{"compound": "trigonal LaZrPd2Sb2", "space_group": "P-3m1", "method": "SevenNet-0 (machine-learned potential)", "frequency of the lowest Γ-point optical mode (negative values denote imaginary frequencies) [cm^-1]": 51.17}
{"compound": "rutile IrO2", "method": "DFT-HSE06", "D(E) averaged from about 0.2 eV below to about 0.2 eV above EF [states/eV per atom]": 0.375}
{"compound": "orthorhombic Cr2Ni3AuPd2", "space_group": "Fmmm", "method": "SevenNet-0 (machine-learned potential)", "GH [GPa]": 62.46, "Young's modulus E in the Hill approximation [GPa]": 166.9, "highest zone-center phonon frequency of the computed cell [cm^-1]": 240.7, "Hill-averaged Poisson ratio": 0.336, "isotropic aggregate VP [km s⁻¹]": 4.869, "speed of sound (shear waves, polycrystal) [km s⁻¹]": 2.420}
{"compound": "monoclinic Ru4As6BiP", "space_group": "Cm", "method": "DFT (LDA)", "remark": "doubtful: the gap is so narrow that the bands may be inverted", "hole effective mass (harmonic mean over directions) [m0]": 0.289}
{"compound": "rhombohedral NaAg2ScCl6", "space_group": "R-3", "system": "ε_[1-100] = -1%, uniaxial", "method": "DFT-PBEsol", "remark": "without LO-TO splitting", "ω_max(Γ) [cm^-1]": 282}
{"compound": "hexagonal Lu4SnN2S", "space_group": "P-6m2", "method": "PET-MAD-S 1.6 (machine-learned potential)", "single-crystal elastic constant C44 [GPa]": 88.44, "Hill-averaged Poisson ratio": 0.219, "isotropic aggregate VP [km s⁻¹]": 4.610, "speed of sound (shear waves, polycrystal) [km s⁻¹]": 2.764, "θD^el [K]": 349.2}
{"compound": "tetragonal Al2CTe", "space_group": "P-4m2", "method": "DFT-PBEsol", "single-crystal elastic constant C13 [GPa]": 67.44, "single-crystal elastic constant C33 [GPa]": 141.1, "single-crystal elastic constant C44 [GPa]": 46.12, "Hill-averaged Poisson ratio": 0.315, "isotropic aggregate VP [km s⁻¹]": 5.795, "speed of sound (shear waves, polycrystal) [km s⁻¹]": 3.011}
{"compound": "rhombohedral Nb3Ta2Mo2", "space_group": "R-3m", "system": "at the lattice parameters of Nb3W2Mo2", "method": "DFT-HSE06", "computed band gap Eg [eV]": 0.0}
{"compound": "orthorhombic ordered BaTeSe1.5S0.5", "space_group": "Fmm2", "method": "DFT-PBEsol", "computed band gap Eg [eV]": 0.0}
{"compound": "hexagonal Nb3CoAl3Ge2", "space_group": "P-62m", "method": "DFT-PBEsol", "formation enthalpy [eV atom⁻¹]": -0.4}
{"compound": "orthorhombic InGa3Al2As6", "space_group": "Pmm2", "method": "DD-r2SCANH", "computed direct gap Eg,dir [eV]": 1.488}
{"compound": "rhombohedral MgCd5Te6", "space_group": "R3", "method": "DFT-PBEsol", "remark": "without LO-TO splitting", "ω_max(Γ) [cm^-1]": 241}